Simulation summary

alpha-quartz SiO2 in P3221, P on Si's site next to P on Si's site, net spin 0 μB at charge +2 and 1 μB at charge +1 by HISS (remark: one charge is never the lowest (negative U); the pair isn't bound at some charges; from an extrapolated curve; such values missed their lab check) -> relaxation energy (charge +1, from the geometry of charge +2) 4.14 eV
monoclinic hafnium dioxide in P2₁/c, monoclinic, N at the O position neighboring an interstitial Li atom, charge +1, spin 1/2, on the O site with 3 Hf at a mean 2.08 Å, about C1 symmetry, nucleus: O with 3 Hf at 2.03 to 2.16 Å, 2.86 Å from the atom with the most spin by r²SCAN on HSE06 geometries (remark: this charge is never the stable one) -> quadrupole coupling eQVzz/h of ¹⁷O 0.73 MHz, net spin on the atom (in its Voronoi cell) 0.025 electrons